Relaxed structures from a DFT study of Ga on Si's site near the interface of Si3N4 on the polar faces of Al0.25Ga0.75N

They can include metastable forms and reference structures, such as a clean host or a free molecule. Learned potentials proposed many of the starting structures, and made any amorphous part.

A periodic cell (Al20Ga56H21N146Si49, charge +1), relaxed in r2SCAN:
292
Lattice="11.4786 0 0 -0.4415 11.4701 0 -0.3003 -0.2072 23.7841" pbc="T T T"
H 7.239 10.347 0.045
N 10.197 1.2 0.485
N 0.034 6.61 0.525
N 9.16 4.413 0.694
N 6.993 1.983 0.779
N 3.848 2.703 0.833
N 0.742 3.519 0.847
N 6.058 5.02 0.757
N 10.56 9.679 0.82
N 1.638 0.414 0.946
N 3.093 5.8 0.928
N 8.289 7.37 0.916
N 5.23 8.045 0.933
N 2.119 8.894 0.877
N 4.313 11.107 0.881
N 7.458 10.431 1.025
Ga 8.735 2.507 1.262
Ga 10.13 7.851 1.319
Al 9.245 10.962 1.318
Al 0.404 1.675 1.364
Ga 5.693 3.185 1.414
Ga 2.579 4.095 1.45
Ga 10.944 4.872 1.406
Ga 7.813 5.579 1.44
Ga 1.782 7.045 1.368
Al 0.836 10.184 1.425
Ga 6.547 0.297 1.474
Ga 3.345 0.903 1.488
Al 4.745 6.272 1.456
Ga 3.887 9.324 1.54
Ga 6.978 8.633 1.55
N 9.219 10.938 3.231
N 0.349 1.754 3.272
N 8.781 2.518 3.257
N 10.954 4.844 3.312
N 10.094 7.839 3.281
N 0.85 10.079 3.332
N 6.527 0.217 3.403
N 3.477 0.962 3.413
N 5.656 3.321 3.362
N 2.569 4.055 3.394
N 7.809 5.547 3.361
N 4.812 6.328 3.372
N 1.725 7.107 3.368
N 6.939 8.616 3.456
N 3.89 9.321 3.453
Ga 1.668 0.445 3.933
Ga 10.088 1.241 3.941
Al 3.03 5.827 3.924
Ga 10.535 9.645 3.924
Ga 6.992 2.022 3.954
Ga 3.894 2.763 3.998
Ga 0.796 3.52 3.96
Ga 9.19 4.292 3.951
Al 6.076 5.059 3.977
Ga -0.044 6.608 3.985
Ga 8.323 7.341 3.969
Al 5.21 8.075 4.022
Al 2.123 8.852 3.998
Ga 7.451 10.433 3.978
Ga 4.338 11.147 4.046
N 2.987 5.841 5.845
N 1.68 0.463 5.894
N 10.082 1.23 5.889
N 6.977 1.963 5.915
N 3.887 2.758 5.933
N 0.763 3.548 5.911
N 9.238 4.302 5.898
N 6.096 5.043 5.86
N -0.048 6.557 5.934
N 8.322 7.356 5.904
N 5.183 8.125 5.897
N 2.15 8.849 5.896
N 10.518 9.649 5.873
N 7.41 10.455 5.924
N 4.361 11.133 5.99
Al 6.539 0.215 6.534
Ga 0.369 1.745 6.544
Ga 8.752 2.503 6.514
Ga 5.659 3.264 6.54
Ga 2.555 4.052 6.52
Al 10.968 4.801 6.515
Ga 7.861 5.558 6.498
Ga 4.761 6.317 6.513
Al 1.704 7.089 6.478
Ga 10.095 7.87 6.519
Ga 6.969 8.64 6.5
Al 3.884 9.366 6.511
Ga 0.814 10.144 6.53
Ga 9.198 10.917 6.534
Ga 3.445 0.968 6.553
N 6.529 0.219 8.437
N 10.972 4.787 8.412
N 7.812 5.553 8.435
N 1.702 7.083 8.363
N 6.936 8.624 8.442
N 3.914 9.333 8.398
N 3.415 1.007 8.509
N 0.4 1.711 8.507
N 8.748 2.505 8.456
N 5.621 3.287 8.497
N 2.595 4.004 8.48
N 4.812 6.314 8.472
N 10.079 7.904 8.46
N 0.826 10.193 8.496
N 9.195 10.918 8.483
Ga 9.183 4.313 9.03
Al 6.093 5.036 9.049
Ga -0.067 6.6 9.007
Ga 8.293 7.356 9.021
Al 5.212 8.091 9.007
Ga 4.298 11.142 9.047
Al 1.704 0.465 9.119
Ga 10.079 1.236 9.092
Ga 6.974 2.002 9.088
Al 3.886 2.758 9.095
Ga 0.825 3.519 9.123
Ga 3.005 5.812 9.072
Ga 2.138 8.852 9.052
Ga 7.415 10.403 9.076
Ga 10.537 9.683 9.151
N 6.109 5.011 10.948
N -0.065 6.641 10.93
N 8.308 7.375 10.938
N 5.197 8.095 10.891
N 1.673 0.475 11.021
N 10.068 1.289 11.039
N 3.893 2.769 10.997
N 9.175 4.312 10.959
N 2.943 5.844 11.022
N 2.156 8.798 11.002
N 7.419 10.403 11.044
N 4.256 11.061 10.992
N 7.038 1.991 11.066
N 0.801 3.498 11.134
N 10.531 9.738 11.162
Ga 10.947 4.867 11.52
Ga 4.762 6.293 11.531
Al 3.898 9.277 11.525
Ga 6.461 0.172 11.567
Al 0.351 1.701 11.63
Al 8.795 2.571 11.574
Ga 5.659 3.237 11.607
Ga 7.841 5.612 11.598
Al 1.629 7.073 11.602
Ga 10.058 7.901 11.603
Ga 6.953 8.595 11.576
Ga 3.451 0.967 11.694
Ga 0.912 10.142 11.711
Ga 9.132 11.015 11.709
Ga 2.593 4.06 11.764
H 0.282 1.444 13.218
H 3.62 1.103 13.26
N 6.169 0.073 13.415
N 9.054 2.91 13.382
N 4.972 6.168 13.432
N 10.783 5.218 13.458
N 8.049 5.728 13.533
N 1.325 7.193 13.472
N 9.912 7.825 13.509
N 6.919 8.289 13.483
N 3.995 8.738 13.468
N 2.951 4.29 13.645
N 1.55 9.928 13.567
N 9.097 -0.033 13.793
N 5.604 3.193 13.75
H 6.567 3.508 13.927
Si 9.165 4.541 13.944
H -0.009 4.561 13.861
H 4.184 9.671 13.87
Si 8.319 7.394 14.039
Si -0.266 6.867 14.096
Si 5.389 7.683 14.054
Si 2.288 8.445 14.105
Si 4.532 4.725 14.183
H 0.496 2.623 14.264
H 9.369 10.886 14.303
Si 5.758 1.427 14.435
Si 7.026 11.191 14.469
Si 8.967 1.686 14.56
Si 0.996 10.604 14.948
N 0.581 3.371 14.967
N 7.384 1.407 15.147
Si 2.178 3.926 15.109
N 1.625 0.744 15.447
N 9.235 4.228 15.608
N 10.821 10.537 15.551
N 4.803 0.621 15.734
N 10.209 1.741 15.822
N 3.332 2.764 15.753
N 5.402 7.848 15.768
N 8.333 7.817 15.765
N 6.685 10.263 15.838
N 4.658 4.939 15.907
N -0.419 6.832 15.852
N 2.461 8.456 15.873
Si 10.688 3.411 16.021
Si 0.003 0.674 16.142
Si 3.149 1.161 16.151
H 9.063 5.003 16.237
N 1.947 5.307 16.225
Si 6.887 8.608 16.331
N 1.593 9.599 16.334
H 6.656 2.382 16.715
Si 4.58 3.448 16.74
Si 9.746 7.588 16.742
Si 5.368 11.012 16.745
Si 4.024 8.227 16.77
Si 0.499 5.814 16.994
Si -0.022 9.865 17.025
Si 3.417 5.438 17.069
N 4.318 9.797 17.317
N 5.95 2.707 17.388
N -0.359 4.23 17.436
H 6.849 6.045 17.657
N 2.885 1.002 17.844
N 10.371 8.902 17.791
N 0.228 0.175 17.914
N 9.435 6.433 17.942
N 3.876 6.835 17.925
N 3.55 3.965 18.046
N 6.993 8.843 18.036
H 1.203 0.533 18.101
H 9.112 2.06 18.085
N 6.728 0.275 18.16
N 0.632 6.798 18.44
Ga 2.993 10.448 18.445
Si 7.955 6.03 18.631
Si 2.881 2.53 18.725
Si 6.065 1.753 18.818
N 9.798 2.183 18.831
Si 7.315 10.44 18.804
Si 10.114 3.909 18.876
N 8.434 4.485 19.225
Si 10.611 6.514 19.241
N 9.012 10.744 19.225
Si 10.435 0.685 19.326
N 2.028 8.988 19.523
Si 10.109 9.328 19.497
Si 6.47 8.194 19.614
N 4.269 2.032 19.716
Si 4.222 6.287 19.65
Si 1.598 7.34 19.813
N 1.609 2.957 19.866
N -0.439 4.937 19.896
N 4.193 10.784 19.925
N 5.411 4.917 19.984
N 2.559 5.885 20.139
N 7.469 6.871 20.081
N 9.874 7.782 20.148
N 6.578 2.611 20.212
N 4.858 7.861 20.213
N 6.767 9.751 20.231
Si 7.166 4.221 20.327
N 2.184 0.28 20.526
Si 1.244 4.635 20.453
Si 4.992 3.349 20.585
Si 3.887 0.594 20.663
N -0.178 9.923 20.676
Si 1.579 10.026 20.825
N 11.003 1.02 20.994
Si 1.19 1.588 20.966
Si 4.423 9.412 20.959
H -0.59 10.72 21.159
Si 8.685 7.367 21.326
N 0.656 7.334 21.41
H 0.08 8.176 21.394
Si 7.215 10.032 21.829
N 2.929 9.683 22.008
N 8.355 0.244 22.053
N 7.323 4.415 22.067
N 4.491 3.586 22.201
N 0.805 4.793 22.163
N 9.558 6.003 22.183
N 8.171 8.683 22.247
N 4.169 0.902 22.319
N 5.441 9.998 22.331
H 7.555 0.806 22.374
Si 9.776 1.265 22.419
N 10.083 3.04 22.397
H 5.333 6.119 22.379
N 1.685 2.273 22.453
Si -0.157 6.202 22.491
Si 8.947 4.418 22.715
Si 5.712 4.759 22.798
Si 3.441 2.358 22.91
Si 0.375 3.344 22.912
Si 4.013 10.778 22.952
H 1.951 8.713 23.643
H 10.218 9.449 23.579
H 7.929 7.362 23.691
H 4.951 7.92 23.698

A periodic cell (Al20Ga56H21N146Si49, net moment 1 μB), relaxed in r2SCAN:
292
Lattice="11.4786 0 0 -0.4415 11.4701 0 -0.3003 -0.2072 23.7841" pbc="T T T"
H 7.208 10.36 0.042
N 10.206 1.211 0.504
N 0 6.611 0.573
N 9.136 4.41 0.681
N 6.986 1.993 0.794
N 6.079 5.06 0.771
N 2.119 8.902 0.841
N 10.563 9.683 0.821
N 4.323 11.105 0.843
N 3.814 2.739 0.873
N 0.726 3.524 0.87
N 3.085 5.814 0.945
N 8.292 7.383 0.929
N 5.233 8.059 0.906
N 1.64 0.423 0.954
N 7.466 10.439 1.017
Ga 8.739 2.502 1.25
Ga 10.124 7.866 1.341
Al 9.251 10.975 1.312
Al 0.404 1.678 1.376
Ga 5.683 3.21 1.394
Ga 10.915 4.866 1.416
Ga 1.77 7.052 1.367
Al 0.837 10.194 1.412
Ga 6.549 0.3 1.466
Ga 3.357 0.912 1.459
Ga 2.557 4.113 1.473
Ga 7.821 5.588 1.453
Al 4.747 6.286 1.45
Ga 6.979 8.648 1.539
Ga 3.893 9.341 1.5
N 9.229 10.939 3.231
N 0.36 1.753 3.284
N 8.79 2.517 3.258
N 10.953 4.843 3.322
N 10.099 7.846 3.296
N 0.862 10.078 3.321
N 6.534 0.216 3.399
N 3.49 0.961 3.399
N 5.662 3.329 3.355
N 2.569 4.063 3.414
N 7.821 5.551 3.372
N 4.819 6.335 3.369
N 1.729 7.114 3.367
N 6.945 8.618 3.448
N 3.895 9.323 3.424
Ga 1.685 0.444 3.923
Ga 10.096 1.242 3.942
Ga 6.999 2.026 3.939
Al 3.037 5.834 3.921
Ga 10.548 9.652 3.924
Ga 3.903 2.762 3.986
Ga 0.8 3.518 3.968
Ga 9.194 4.286 3.956
Al 6.084 5.061 3.97
Ga -0.037 6.608 3.986
Ga 8.329 7.346 3.971
Al 5.216 8.082 4.009
Al 2.135 8.856 3.99
Ga 7.462 10.436 3.969
Ga 4.345 11.147 4.035
N 3.004 5.839 5.843
N 1.7 0.456 5.89
N 10.102 1.224 5.893
N 6.995 1.96 5.905
N 3.903 2.75 5.926
N 0.78 3.539 5.918
N 9.255 4.295 5.901
N 6.112 5.039 5.852
N -0.027 6.551 5.935
N 8.341 7.355 5.904
N 5.2 8.126 5.887
N 2.17 8.847 5.889
N 10.542 9.649 5.872
N 7.432 10.454 5.917
N 4.377 11.127 5.983
Al 6.558 0.212 6.522
Ga 8.769 2.495 6.513
Ga 5.676 3.258 6.531
Ga 2.574 4.045 6.514
Al 10.987 4.793 6.513
Ga 7.879 5.553 6.488
Ga 4.781 6.314 6.502
Al 1.726 7.088 6.476
Ga 10.119 7.87 6.515
Ga 6.989 8.642 6.49
Al 3.901 9.363 6.509
Ga 0.837 10.14 6.535
Ga 9.22 10.912 6.536
Ga 3.462 0.962 6.553
Ga 0.391 1.733 6.551
N 6.555 0.213 8.424
N 11.001 4.771 8.405
N 7.841 5.543 8.421
N 1.737 7.078 8.362
N 6.969 8.62 8.43
N 3.94 9.323 8.395
N 3.437 0.994 8.512
N 0.432 1.689 8.517
N 8.774 2.493 8.454
N 5.644 3.276 8.488
N 2.621 3.99 8.473
N 4.843 6.301 8.456
N 10.12 7.902 8.452
N 0.859 10.179 8.501
N 9.229 10.906 8.484
Ga 9.212 4.303 9.024
Al 6.125 5.023 9.038
Ga -0.035 6.584 8.992
Ga 8.333 7.347 8.996
Al 5.246 8.078 8.988
Ga 4.328 11.133 9.043
Al 1.734 0.44 9.145
Ga 10.107 1.224 9.1
Ga 6.998 1.993 9.085
Al 3.913 2.745 9.095
Ga 0.852 3.502 9.123
Ga 3.037 5.797 9.06
Ga 2.167 8.844 9.071
Ga 7.445 10.404 9.069
Ga 10.574 9.679 9.171
N 9.211 4.302 10.948
N 6.154 4.992 10.932
N -0.019 6.611 10.906
N 8.371 7.361 10.902
N 5.251 8.069 10.861
N 10.097 1.278 11.043
N 3.924 2.75 10.996
N 2.986 5.815 11.004
N 2.206 8.779 11.03
N 7.453 10.41 11.031
N 4.292 11.048 10.981
N 1.707 0.429 11.058
N 7.065 1.98 11.059
N 0.831 3.47 11.127
N 10.581 9.732 11.186
Ga 10.983 4.846 11.522
Ga 4.803 6.27 11.509
Ga 7.018 8.586 11.519
Al 3.966 9.258 11.514
Ga 6.486 0.168 11.577
Al 0.381 1.673 11.641
Al 8.82 2.564 11.568
Ga 5.69 3.224 11.611
Ga 7.883 5.612 11.585
Al 1.668 7.037 11.587
Ga 10.122 7.879 11.583
Ga 3.486 0.948 11.704
Ga 9.162 11.007 11.74
Ga 2.614 4.037 11.763
Ga 0.971 10.092 11.824
H 0.308 1.41 13.224
H 3.632 1.087 13.271
N 6.139 0.074 13.418
N 9.039 2.922 13.368
N 5.021 6.125 13.408
N 1.388 7.098 13.439
N 7.039 8.281 13.4
N 4.134 8.726 13.419
N 10.826 5.179 13.46
N 8.108 5.756 13.509
N 10.026 7.797 13.475
N 2.941 4.247 13.646
N 1.628 9.769 13.74
N 9.093 -0.015 13.774
N 5.595 3.176 13.757
H 4.287 9.671 13.81
H 0.011 4.5 13.863
Si 9.187 4.544 13.931
H 6.559 3.475 13.954
Si 8.435 7.418 14.005
Si 5.548 7.636 13.979
Si -0.191 6.821 14.108
Si 2.459 8.258 14.095
Si 4.535 4.678 14.163
H 0.442 2.542 14.282
H 9.374 10.941 14.338
Si 7.024 11.218 14.444
Si 5.726 1.411 14.478
Si 8.938 1.704 14.553
N 0.554 3.284 14.984
N 7.36 1.42 15.131
Si 2.145 3.857 15.112
Si 0.983 10.465 15.101
N 1.668 0.654 15.49
N 10.743 10.58 15.534
N 9.222 4.253 15.592
N 3.058 7.614 15.593
N 5.775 7.735 15.694
N 8.508 7.91 15.704
N 4.777 0.572 15.782
N 10.161 1.752 15.794
N 3.323 2.801 15.817
N 6.693 10.254 15.775
N 4.554 5.004 15.883
N -0.386 6.801 15.876
Si 10.638 3.389 16.029
Si -0.024 0.716 16.161
Si 3.143 1.188 16.214
H 9.052 5.032 16.217
N 1.813 5.205 16.191
Si 7.103 8.667 16.298
Si 3.233 6.072 16.378
Si 4.384 8.155 16.506
N 1.46 9.814 16.675
Si 9.822 7.614 16.767
Si 5.389 10.957 16.753
H 6.339 2.302 16.947
Si 4.396 3.584 16.91
Si 0.425 5.724 17.043
Si -0.192 10.112 17.161
N 4.395 9.633 17.264
N 11.032 4.185 17.468
N 5.608 2.557 17.615
H 6.726 6.128 17.687
N 10.384 8.906 17.84
N -0.001 0.261 17.882
N 2.711 1.332 17.862
N 9.333 6.448 17.929
N 3.843 6.805 17.874
N 6.889 0.231 18.037
N 7.163 8.883 18.014
N 3.378 4.091 18.197
H 2.237 0.542 18.28
H 8.784 2.019 18.386
N 0.545 6.702 18.493
Si 7.844 6.046 18.645
Ga 3.544 8.719 18.73
Si 7.455 10.472 18.745
N 9.638 2.17 18.923
Si 2.639 2.704 18.876
Si 9.964 3.869 18.873
Si 5.904 1.359 18.99
N 8.252 4.442 19.14
Si 3.863 5.448 19.161
Si 10.49 6.487 19.226
Si 10.447 0.695 19.269
N 9.066 10.71 19.342
Si 6.493 8.292 19.556
N 1.955 8.753 19.619
Si 10.151 9.303 19.551
N 4.977 0.026 19.816
N 1.198 2.952 19.824
N 5.327 4.784 19.947
N 10.793 4.931 19.939
Si 1.488 7.158 19.958
N 4.856 8.394 20.005
N 3.711 2.306 20.126
N 2.386 5.674 20.122
N 7.395 6.94 20.099
N 9.856 7.76 20.174
N 6.772 9.915 20.214
N 6.393 2.439 20.28
Si 7.032 4.045 20.253
N 2.107 0.285 20.445
Si 0.968 4.562 20.469
Si 3.738 0.706 20.744
Si 4.885 3.285 20.715
N -0.109 9.868 20.703
Si 1.651 10.045 20.704
Si 4.936 9.988 20.724
N 10.975 0.963 21.026
Si 1.111 1.581 20.96
H -0.501 10.708 21.138
Si 8.643 7.394 21.33
N 0.613 7.291 21.526
H 0.131 8.194 21.477
N 3.193 10.034 21.656
Si 7.347 10.162 21.821
N 7.289 4.345 22
N 8.404 0.333 22.057
N 0.67 4.795 22.189
N 9.464 6.029 22.24
N 8.217 8.766 22.216
N 4.499 3.678 22.332
N 5.62 10.299 22.326
H 7.59 0.858 22.398
N 4.101 1.009 22.4
Si 9.816 1.283 22.397
N 1.646 2.308 22.436
N 10.061 3.039 22.409
H 5.436 6.178 22.364
Si -0.258 6.198 22.555
Si 8.895 4.402 22.685
Si 5.738 4.801 22.803
Si 3.397 2.453 22.939
Si 0.327 3.336 22.936
Si 4.101 10.91 22.896
H 1.904 8.674 23.605
H 10.211 9.446 23.581
H 7.946 7.331 23.701
H 4.954 7.899 23.669

A periodic cell (Al20Ga56H21N146Si49, charge +1), relaxed in r2SCAN:
292
Lattice="11.4786 0 0 -0.4415 11.4701 0 -0.3003 -0.2072 23.7841" pbc="T T T"
H 7.202 10.36 0.042
N 10.206 1.21 0.5
N 0 6.612 0.572
N 9.136 4.41 0.68
N 6.983 1.993 0.791
N 6.078 5.059 0.769
N 2.119 8.902 0.839
N 10.561 9.684 0.82
N 4.321 11.105 0.84
N 3.815 2.738 0.872
N 0.725 3.524 0.87
N 8.29 7.382 0.928
N 5.231 8.059 0.904
N 1.64 0.425 0.955
N 3.082 5.813 0.951
N 7.464 10.439 1.016
Ga 8.734 2.504 1.254
Ga 10.121 7.868 1.345
Al 9.248 10.973 1.314
Al 0.4 1.68 1.379
Ga 5.684 3.21 1.398
Ga 10.912 4.865 1.419
Ga 1.765 7.056 1.372
Al 0.835 10.191 1.411
Ga 6.549 0.301 1.468
Ga 3.359 0.911 1.463
Ga 2.555 4.107 1.477
Ga 7.82 5.587 1.455
Al 4.75 6.287 1.452
Ga 6.977 8.647 1.54
Ga 3.893 9.34 1.501
N 9.228 10.938 3.23
N 0.359 1.751 3.284
N 8.788 2.516 3.257
N 10.952 4.842 3.323
N 10.098 7.845 3.296
N 0.861 10.079 3.319
N 6.532 0.216 3.399
N 3.488 0.96 3.399
N 5.661 3.328 3.356
N 2.568 4.063 3.414
N 7.82 5.55 3.372
N 4.816 6.333 3.368
N 1.729 7.113 3.366
N 6.944 8.618 3.448
N 3.894 9.323 3.423
Ga 1.684 0.444 3.927
Ga 10.094 1.24 3.943
Ga 6.998 2.025 3.942
Al 3.036 5.833 3.927
Ga 10.546 9.652 3.924
Ga 3.903 2.761 3.988
Ga 0.798 3.518 3.97
Ga 9.192 4.286 3.958
Al 6.083 5.061 3.971
Ga -0.04 6.607 3.987
Ga 8.327 7.346 3.972
Al 5.215 8.082 4.01
Al 2.135 8.857 3.99
Ga 7.46 10.435 3.97
Ga 4.345 11.146 4.036
N 3.002 5.838 5.845
N 1.699 0.455 5.892
N 10.101 1.224 5.892
N 6.994 1.96 5.907
N 3.902 2.75 5.927
N 0.779 3.538 5.918
N 9.254 4.294 5.902
N 6.11 5.039 5.853
N -0.028 6.55 5.935
N 8.34 7.354 5.904
N 5.198 8.125 5.887
N 2.169 8.846 5.889
N 10.54 9.649 5.872
N 7.431 10.453 5.918
N 4.376 11.127 5.983
Al 6.556 0.211 6.522
Ga 0.389 1.732 6.549
Ga 8.768 2.495 6.514
Ga 5.674 3.257 6.531
Ga 2.573 4.044 6.515
Al 10.985 4.793 6.513
Ga 7.878 5.553 6.488
Ga 4.78 6.314 6.502
Al 1.724 7.087 6.477
Ga 10.117 7.869 6.513
Ga 6.987 8.641 6.489
Al 3.9 9.362 6.508
Ga 0.836 10.138 6.533
Ga 9.219 10.912 6.534
Ga 3.461 0.961 6.551
N 6.553 0.212 8.425
N 11.001 4.77 8.407
N 7.84 5.542 8.423
N 1.736 7.077 8.363
N 6.967 8.619 8.43
N 3.939 9.322 8.396
N 3.436 0.993 8.512
N 0.43 1.688 8.518
N 8.774 2.491 8.457
N 5.643 3.275 8.49
N 2.62 3.988 8.476
N 4.841 6.3 8.458
N 10.118 7.9 8.451
N 0.857 10.178 8.501
N 9.227 10.906 8.485
Ga 9.211 4.303 9.022
Al 6.124 5.023 9.035
Ga -0.036 6.583 8.99
Ga 8.332 7.347 8.993
Al 5.245 8.077 8.986
Ga 4.327 11.132 9.039
Al 1.733 0.439 9.139
Ga 10.106 1.223 9.1
Ga 6.997 1.991 9.082
Al 3.911 2.744 9.092
Ga 0.85 3.5 9.12
Ga 3.036 5.796 9.057
Ga 2.167 8.843 9.066
Ga 7.443 10.403 9.064
Ga 10.571 9.677 9.162
N 9.21 4.302 10.949
N 6.153 4.992 10.933
N -0.019 6.61 10.907
N 8.37 7.361 10.902
N 5.25 8.069 10.864
N 10.1 1.278 11.049
N 3.922 2.748 10.998
N 2.985 5.813 11.006
N 2.205 8.777 11.029
N 7.451 10.409 11.029
N 4.29 11.048 10.98
N 1.707 0.428 11.056
N 7.065 1.978 11.061
N 0.829 3.466 11.133
N 10.577 9.729 11.181
Ga 10.983 4.845 11.516
Ga 4.802 6.27 11.504
Ga 7.018 8.587 11.516
Al 3.964 9.258 11.508
Ga 6.484 0.166 11.571
Al 0.384 1.669 11.637
Al 8.82 2.564 11.565
Ga 5.69 3.224 11.601
Ga 7.883 5.612 11.578
Al 1.669 7.036 11.581
Ga 10.121 7.877 11.577
Ga 3.486 0.945 11.699
Ga 9.159 11.005 11.729
Ga 2.613 4.035 11.754
Ga 0.963 10.089 11.799
H 0.341 1.383 13.235
H 3.624 1.086 13.274
N 6.132 0.068 13.415
N 9.04 2.924 13.368
N 5.015 6.126 13.409
N 1.394 7.097 13.441
N 7.039 8.285 13.402
N 4.13 8.729 13.423
N 10.829 5.178 13.461
N 8.109 5.761 13.506
N 10.03 7.798 13.475
N 2.936 4.245 13.649
N 1.605 9.762 13.733
N 9.086 -0.013 13.772
N 5.59 3.174 13.76
H 4.291 9.677 13.807
H 0.015 4.499 13.857
Si 9.185 4.547 13.927
H 6.555 3.473 13.954
Si 8.436 7.421 14.001
Si 5.549 7.637 13.977
Si -0.188 6.821 14.105
Si 2.462 8.26 14.094
Si 4.536 4.675 14.159
H 0.432 2.536 14.28
H 9.363 10.94 14.334
Si 7.019 11.212 14.439
Si 5.725 1.409 14.467
Si 8.925 1.703 14.544
N 0.552 3.261 14.997
N 7.351 1.417 15.127
Si 2.139 3.854 15.113
Si 0.952 10.456 15.084
N 1.672 0.637 15.532
N 10.727 10.591 15.543
N 9.218 4.266 15.59
N 3.047 7.623 15.603
N 5.776 7.729 15.695
N 8.515 7.914 15.705
N 4.786 0.565 15.783
N 10.134 1.76 15.801
N 3.317 2.795 15.817
N 6.695 10.25 15.774
N 4.545 4.999 15.881
N -0.378 6.805 15.877
Si 10.624 3.394 16.031
Si -0.069 0.724 16.181
Si 3.18 1.178 16.221
H 9.05 5.049 16.21
N 1.808 5.201 16.19
Si 7.105 8.663 16.296
Si 3.228 6.072 16.38
Si 4.387 8.153 16.509
N 1.478 9.922 16.665
Si 9.831 7.619 16.763
Si 5.4 10.952 16.756
H 6.33 2.296 16.942
Si 4.395 3.585 16.914
Si 0.419 5.72 17.042
Si -0.17 10.14 17.173
N 4.402 9.63 17.267
N 11.027 4.185 17.47
N 5.6 2.549 17.611
H 6.73 6.133 17.685
N 10.432 8.908 17.846
N -0.006 0.283 17.893
N 2.703 1.33 17.858
N 9.338 6.46 17.931
N 3.845 6.803 17.873
N 6.896 0.232 18.036
N 7.172 8.88 18.014
H 2.178 0.556 18.245
N 3.373 4.095 18.195
H 8.768 2.023 18.409
N 0.545 6.7 18.497
Si 7.846 6.052 18.643
Ga 3.558 8.718 18.736
Si 7.459 10.47 18.743
N 9.63 2.174 18.932
Si 2.637 2.711 18.881
Si 9.96 3.87 18.876
Si 5.909 1.357 18.991
N 8.257 4.448 19.138
Si 3.868 5.449 19.161
Si 10.489 6.491 19.231
Si 10.44 0.703 19.286
N 9.076 10.704 19.335
Si 6.5 8.293 19.559
N 1.955 8.757 19.605
Si 10.163 9.307 19.561
N 4.981 0.025 19.81
N 1.201 2.955 19.826
N 5.329 4.784 19.94
N 10.8 4.934 19.936
Si 1.493 7.161 19.965
N 4.863 8.39 20.01
N 3.722 2.302 20.11
N 2.388 5.677 20.12
N 7.403 6.943 20.1
N 9.859 7.765 20.176
N 6.777 9.916 20.213
N 6.399 2.441 20.276
Si 7.037 4.048 20.254
N 2.108 0.289 20.436
Si 0.973 4.564 20.475
Si 3.741 0.705 20.738
Si 4.889 3.284 20.711
N -0.101 9.87 20.707
Si 1.658 10.05 20.699
Si 4.942 9.989 20.723
N 10.976 0.961 21.029
Si 1.112 1.579 20.963
H -0.493 10.709 21.148
Si 8.646 7.396 21.336
N 0.617 7.292 21.527
H 0.139 8.196 21.483
N 3.195 10.036 21.647
Si 7.35 10.166 21.823
N 8.404 0.338 22.048
N 7.29 4.348 21.998
N 0.673 4.795 22.19
N 9.469 6.028 22.234
N 8.223 8.772 22.214
N 4.497 3.677 22.325
N 5.62 10.3 22.323
H 7.587 0.862 22.381
N 4.101 1.008 22.393
Si 9.813 1.284 22.408
N 1.647 2.307 22.435
N 10.063 3.04 22.405
H 5.432 6.175 22.359
Si -0.255 6.199 22.561
Si 8.895 4.402 22.687
Si 5.737 4.8 22.804
Si 3.399 2.451 22.94
Si 0.327 3.336 22.938
Si 4.102 10.909 22.896
H 1.903 8.671 23.603
H 10.207 9.445 23.579
H 7.942 7.326 23.701
H 4.954 7.898 23.667
